| Crystal | Space group | Case | Theory | Average surface energy γ_avg of the Wulff particle [J m-2] | Flatness of the equilibrium crystal habit |
|---|---|---|---|---|---|
| CaZnOSe | P6₃mc | face: (1 0 4) | r2SCAN | 0.66 | 1 |